First-principles data

Task: estimate the the mean of r2SCAN and BEEF-vdW result for O/Mo(110) at -2% strain.
Answer: adsorption energy of oxygen at a coverage of 1/4 ML -4.22 eV, differential O adsorption energy from 1/4 to 1/2 ML -3.86 eV, adsorption energy of oxygen on increasing the coverage from 1/2 to 1 ML -3.30 eV, ΔΦ at 1/4 ML 0.05 eV and energy of interchanging the first and second layers of the O-covered surface 0.00 eV per atom

Q: What does a tunnelling model on HSE06 with spin–orbit coupling give for B for Si in plane 3 (site 1, with 4 Si as neighbours) at a contact of amorphous Ni0.50Si0.50 on Si, sample 1?
A: The log₁₀[ρ_c/(Ω cm²)] is -9.26.

Q: What does DFT-r2SCAN give for a Σ3(111) grain boundary in Cu, second form, with C for its roomy atom and its tight atom taken out, in a 5-fold cell?
A: The E_seg per defect is 0.25 eV, the boundary energy γ is 1.06 J m-2, the excess volume per unit area is 0.563 Å and the specific resistance is 0.436 fΩ m².

Q: What does r2SCAN (VASP, relaxed, mesh: 1, repeats: 2x2x1, spin orbit: False) give for the O→Si⁴⁺→AlH jump of Te around site 30 in model B of the Si(001)/SiO2 interface (AlH occupying the O site, Si-O-Si bond angles of 153° and 157°)?
A: The ΔE of the hop is -2.31 eV.

Task: estimate the r2SCAN (our DFT code, on a learned potential's structure) result for a Σ9(221) GB in rhodium with C (site 1), O (site 2) and S (site 3) interstitials.
Answer: specific resistance 0.885 fΩ m²

Q: What does BEEF-vdW (VASP, free layers: 2, k points: 12, layers: 4) give for O2 on Ni(111) precovered with 1/2 ML O?
A: The barrier to O2 dissociation is 1.28 eV, the energy of dissociative adsorption of O2 is -0.27 eV and the WF before O2 adsorption is 6.77 eV.

Task: estimate the HSE06 with spin–orbit coupling result for silicon contacted by amorphous Co0.50Si0.50 (sample 1) with P in place of Si at site 1 of plane 4 (4 neighboring Si atoms).
Answer: segregation energy relative to the bulk -0.83 eV and electron barrier height shift -0.660 eV

Task: estimate the BEEF-vdW (Quantum ESPRESSO, free layers: 2, k points: 12, layers: 4) result for O adsorbed on monolayer Re on Pd(111) under +4% strain.
Answer: adsorption energy of oxygen at a coverage of 1/4 ML -4.01 eV and differential O adsorption energy from 1/4 to 1/2 ML -3.68 eV